First-principles data

[DD-PBE0 on HSE06 geometries] alpha-gallium(III) nitride, pair made of an Al substitutional on Ga and a Mn substitutional on Ga, charge +1, spin 3/2, about C1 symmetry, nucleus: Al with 4 N at 1.88 to 1.90 Å, part of the defect, 3.21 Å from the atom with the most spin (remark: the isotropic part lacks core polarization): isotropic ²⁷Al hyperfine coupling a = 6.50 MHz, axial ²⁷Al hyperfine coupling b (A∥ = a + 2b) = 0.78 MHz
[r2SCAN+rVV10] 4H-SiC(0001):H (1 H per top Si), etch step (*C)3Si• + COF2(g) → (*C)3SiF + COF(g) (the dangling bond taking F from COF2), 0.98 nm² surface cell (remark: on the hexagonally stacked one of this polytype's two terraces): calculated gap of the thin slab with its surface states (before the step) = 1.74 eV, calculated gap of the thin slab with its surface states (at the transition state) = 0.83 eV, calculated gap of the thin slab with its surface states (after the step, with any gaseous product gone) = 2.82 eV
[r2SCAN on r2SCAN+rVV10 geometries] bare diamond(100), with symmetric dimers (2×1), O atom (in CH3O; bonded to C, and to C of the surface) of reacted MeOH (split into CH3O (on C) and H (on C)), coverage 0.99 per nm² (remark: other products may be lower): Bader charge of O (ground state) = -1.14 e, Bader charge of O (with the core hole, counting its charge) = -0.66 e, adsorbate's gain of Bader electrons with the core hole (which overstates the charge transfer) = 0.31
[r²SCAN] amorphous oxide of Ga and Zn in the atomic ratio 1:1, O atom (bonded to 2 Ga and 2 Zn at 1.87 to 2.10 Å), undefected host, quenched structure no. 8 (remark: such values missed their lab check; a learned potential made the glass): quadrupole coupling C_Q of ¹⁷O = -1.96 MHz, field-gradient asymmetry η = 0.81
[HSE06 on r2SCAN geometries] amorphous oxide of In and Ga in the atomic ratio 3:1, In atom (bonded to 5 O; to 6 O without the defect; 2.58 Å from the defect) at interstitial H (charge +1; as a hydroxyl; nearest metals Ga at 2.2 Å, In at 2.6 Å, In at 2.6 Å, In at 2.7 Å and In at 2.7 Å) (remark: such values missed their lab check, which had only other elements; a learned potential made the glass): quadrupole coupling C_Q of ¹¹⁵In = 296 MHz
[HSE] a Si vacancy near the interface of Si2N2O on Si(001), 0.9 Å into the Si from interface 2, at a site bonded to 1 N + 1 O + 2 Si (remark: one site in one model; a broken-symmetry spin state; this method missed its lab check): transition level above valence band of Si (+1/0) = 0.13 eV, transition level below conduction band of Si (+1/0) = 1.00 eV, transition level above valence band of amorphous Si2N2O (+1/0) = 1.91 eV, transition level below conduction band of amorphous Si2N2O (+1/0) = 3.10 eV
[rev-vdW-DF2] the reaction Ru(dmbd)(CO)3* → Ru(CO)3* + dmbd* on Al-terminated RuAl(100) precovered with 1.9 CH3CH(CH2)CH3 per nm², 1.61 nm² cell, dmbd: 2,3-dimethylbutadiene (remark: DFT didn't follow the whole path): Ru-C distance in the transition state (breaking bond) = 2.20 Å, magnitude of the transition state's imaginary frequency (rigid slab) = 98 cm-1, net Bader charge on the adsorbate in the transition state = -1.89 e, zero-point correction to the forward barrier = -0.05 eV
[rev-vdW-DF2] inward transport of atomic nitrogen at the NbSi2 (10-12) facet terminated by silicon, starting at the energetically preferred surface site and ending at the preferred site in the first 2.15 Å below the surface, 1.0 N atoms/nm² (remark: not checked against measurements): overall barrier (without zero-point energy) = 1.88 eV, zero-point correction to the barrier = -0.03 eV, rate prefactor (300 °C) = 8.3e+12 s⁻¹
[r2SCAN+rVV10] otherwise bare InN(10-10), reaction Al(CH3)2* + H* → AlCH3* + CH4(g) (elimination from an adsorbed fragment; the group's CH3 leaves with the other site's H) at two bonded surface atoms (In-H and N-Al(CH3)2), 1.61 nm² surface cell (remark: not checked against measurements; the surface rearranged as it relaxed): activation barrier (from the start of the path) = 1.52 eV, reverse barrier (from the adsorbed products) = 1.46 eV
[PBEsol ΔSCF on r2SCAN+rVV10 geometries] clean wurtzite ZnO(10-10), surface Zn atom (bonded to 3 O, and to O of the adsorbate; level with the adsorbate-free surface's top heavy atom; one of 2 alike) beside reacted hexafluoroacetylacetone (enol) (split into C5HF6O2 (on Zn) and H (on O)), 0.75 nm⁻² coverage (remark: its lab check passed, but had no case like this; other products may be lower): core-level Zn 2p3/2 binding-energy shift (relative to the substrate's own line) = 0.21 eV
[r2SCAN on HSE06 geometries] zinc blende gallium(III) arsenide (F-43m), pair made of a Mg substitutional on Ga and a vacant As site, charge +1, spin 1/2, about C3v symmetry, nucleus: Mg with 3 As at 2.55 to 2.56 Å, part of the defect, 4.09 Å from the atom with the most spin (remark: this charge is never the stable one; not fully relaxed): quadrupole coupling eQVzz/h of ²⁵Mg = 16.6 MHz, net spin on the atom (in its Voronoi cell) = 0.127 electrons
[HISS] monoclinic zirconium oxide (P2_1/c), Ti substitutional on Zr, spin-polarized, total moment 1 μB at charge state -1 and 2 μB at charge state -2 (remark: such values missed their lab check): vertical photoionization energy (electron release from charge -2) = 1.45 eV
[r2SCAN+rVV10] an SnS-type monolayer of SnSiSSe (Si and S above, Sn and Se below), uniform polarization reversal at fixed lattice, s is the path length over all atoms (remark: not checked against measurements; the gap closes away from the polar form, so it's sensitive to the k-mesh): energy relative to the start at s = 2.35 Å = 498.3 meV per 4-atom cell, energy relative to the start at s = 2.68 Å = 196.7 meV per 4-atom cell, energy relative to the start at s = 3.03 Å = 0.0 meV per 4-atom cell
[RPBE//r2SCAN+rVV10] HfF4(100), ligand transfer F* + AlCl(CH3)2 → CH3* + AlFCl(CH3), which hands CH3 to a top Hf atom (originally bonded to 6 F; already with 2 CH3 in place of as many F), 1.52 nm² cell (remark: r2SCAN+rVV10 missed its lab check on barriers; a lower path may exist; other bonds change too; the barrier may be largely the molecule's release from another site; the product has a lower form): overall barrier (largest rise from any state to a later one, desorption included) = 2.40 eV
[r²SCAN] C-type yttrium(III) oxide, pair made of an Al substitutional on Y and a vacant Y site, charge -3, on the Y site with 6 O at 2.28 Å and the Y site with 6 O at 2.25 to 2.33 Å, atom: O with 3 Y at 2.14 to 2.25 Å, 2.6 Å from the defect: Bader charge of O (ground state) = -1.42 e, change in the Bader charge of O (from the perfect crystal) = 0.05 e
[r2SCAN+rVV10] bare Au(111), reaction AlMe3 → AlMe2* + Me* (dissociative adsorption), 1.16 nm² cell (remark: this method missed its lab check on barriers): activation barrier (from the adsorbed state) = 0.13 eV, transition-state energy (relative to the separated reactants) = -0.90 eV, reverse barrier = 0.16 eV, overall barrier (largest rise from any state to a later one) = 0.13 eV